DFT-r2SCAN gives an O vacancy in a stack of orthorhombic Hf0.5Zr0.5O2 between W(001) electrodes with 6.0 more O per nm² (3.9 Å from the electrode's outer plane at interface 2, in the orthorhombic Hf0.5Zr0.5O2, at a site bonded to 2 Hf + 1 Zr, 7.5×10¹³ per cm²) (remark: one site in one model) a Bader charge transfer from defect to electrode, in electrons gained by the electrode of 0.84 and a shortest Zr-Hf distance across the vacancy of 3.92 angstrom.
DFT-r2SCAN predicts that O_i in an m-ZrO<sub>2</sub>(010) stack between TiN(001) electrodes with 5.5 O/nm² in excess (N = 9.2×10¹³ cm⁻², 1.8 Å from the electrode's outermost plane at interface 2) (remark: one site in one model; the defect moves or rebonds away from this site) has a Bader charge transfer from defect to electrode, in electrons gained by the electrode of -0.87, a shortest bond length of the O atom, to Ti of 1.76 angstrom and a Bader partial charge of O of -1.11 e.
DFT-HSE06 predicts that F on O's site in a stack of monoclinic HfO2(010) between TiN(001) electrodes with 3.7 more O per nm² (2.0 Å from the electrode's outer plane at interface 1, at a site bonded to 2 Hf + 1 Ti, 9.4×10¹³ per cm²) (remark: one site in one model) has a Bader charge transfer from defect to electrode, in electrons gained by the electrode of 0.44 and a Bader partial charge of F of -0.84 e.
DFT-r2SCAN predicts that H interstitial in an Mo(110)/amorphous Al<sub>2</sub>O<sub>3</sub>/Mo(110) stack (N = 8.9×10¹³ cm⁻², 1.3 Å from the electrode's outermost plane at interface 1) (remark: one site in one model) has a Bader charge transfer from defect to electrode, in electrons gained by the electrode of -0.33, a shortest bond length of the H atom, to Mo of 1.81 angstrom and a Bader partial charge of H of -0.50 e.